Computed values

cubic MoAl12 (space group Im-3, No. 204), uniaxial [111] strain of -3%, laterally clamped / SevenNet-0 (machine-learned potential) / E_strained − E_unstrained 5.326 meV per atom / σ (uniaxial, tension positive) -3.454 GPa
tetragonal Pb4SeSTe2 (space group P4/mmm, No. 123), under +3% shear between [001] and [110] / PET-OMAD-S (machine-learned potential) / E_strained − E_unstrained 0.814 meV per atom / shear stress 0.286 GPa
tetragonal GaAlP2 (space group P-4m2, No. 115), +2% biaxial strain parallel to (001) / revPBE / E_strained − E_unstrained 6.462 meV per atom / mean in-plane stress σ∥ (positive = tensile) 2.399 GPa
L12 Ni3Fe, +2% biaxial strain parallel to (001) / EAM (force field) / E_strained − E_unstrained 3.601 meV per atom / mean in-plane stress σ∥ (positive = tensile) 2.340 GPa
cubic barium titanate, -3% biaxial strain parallel to (001) / MACE-MPA-0 (machine-learned potential) / E_strained − E_unstrained 25.23 meV per atom / mean in-plane stress σ∥ (positive = tensile) -10.91 GPa
trigonal Sn4CuAu3 (space group P-3m1, No. 164), +1% biaxial strain parallel to (0001) / PW91 (remark: doubtful: it includes the strain energy of another functional's geometry) / E_strained − E_unstrained 1.095 meV per atom
RuFe3Si4 (space group R3), +0.5% biaxial strain in the (0001) plane / PET-OMat-S (machine-learned potential) / E_strained − E_unstrained 0.753 meV per atom / mean in-plane stress σ∥ (positive = tensile) 2.062 GPa
Fe3NiN (space group Pm-3m), -1.5% uniaxial strain along [110] / MACE-MPA-0 (machine-learned potential) / E_strained − E_unstrained 1.849 meV per atom / σ (uniaxial, tension positive) -3.789 GPa
trigonal Ge7Si (space group P3m1, No. 156), +3% biaxial strain parallel to (0001) / DFT (r2SCAN) / E_strained − E_unstrained 21.93 meV per atom / mean in-plane stress σ∥ (positive = tensile) 4.896 GPa
Zn8Se7Te (space group R3m), -0.75% uniaxial strain along [0001] / Stillinger-Weber (force field) / E_strained − E_unstrained 0.331 meV per atom / σ (uniaxial, tension positive) -0.595 GPa
trigonal titanium dioxide (space group P3121, No. 152), ε_biax = +3.6% in the (0001) plane, all other strains zero / Buckingham (force field) / E_strained − E_unstrained 25.29 meV per atom / mean in-plane stress σ∥ (positive = tensile) 4.977 GPa
orthorhombic LiAg3O2 (space group Ibam, No. 72), +1.5% biaxial strain parallel to (001) / PET-OMAD-S (machine-learned potential) / E_strained − E_unstrained 2.443 meV per atom / mean in-plane stress σ∥ (positive = tensile) 1.890 GPa
tetragonal rubidium tetrafluoroferrate(III) (space group P4/mmm, No. 123), +2% biaxial strain parallel to (001) / PET-OMat-S (machine-learned potential) / E_strained − E_unstrained 5.506 meV per atom / mean in-plane stress σ∥ (positive = tensile) 2.485 GPa
trigonal InAl2As3 (space group P3m1, No. 156), uniaxial [0001] strain of +2.4%, laterally clamped / DFT-PBEsol / E_strained − E_unstrained 5.468 meV per atom / σ (uniaxial, tension positive) 2.948 GPa
trigonal GaAlNP (space group P3m1, No. 156), ε_biax = +1.6% in the (0001) plane, all other strains zero / DFT-PBE / E_strained − E_unstrained 5.943 meV per atom / mean in-plane stress σ∥ (positive = tensile) 3.669 GPa
boron antimonide, sheet, strained +1% along both in-plane axes / DFT-PBEsol / E_strained − E_unstrained 4.790 meV per atom / average in-plane stress (tensile positive) 1.256 N/m